Calculated properties

CoNb2Mo2S8 in Imm2 was studied in r2SCAN+rVV10, where its theoretical minimum direct band gap equals 0.14 eV.
Within r2SCAN+rVV10, WSnHfSe<sub>6</sub> in P-1, #2 is found to have a theoretical minimum direct band gap of 0.07 eV.